formula & space group & system & theory & remark & q$_{min}$ (lowest stable charge state) [e] \\
\hline
AlGa$_{7}$As$_{8}$ & F-43m & point defect Ru$_{\mathrm{i}}$, ordered alloy & HSE06 & a lower state may be missing; this method missed its lab check & 0.00 \\
monoclinic As$_{2}$Se$_{3}$ & P2$_{1}$/c & point defect Re$_{\mathrm{As}}$, site 4e (3 × Se, mean bond length 2.43 Å) & DD-RSH-CAM & a lower state may be missing & -1 \\
ZnMgSe$_{2}$ & P-4m2 & point defect Cr$_{\mathrm{i}}$, ordered alloy & r2SCAN+rVV10 with HSE06 band edges & a lower state may be missing; a further charge may be stable & 0.00 \\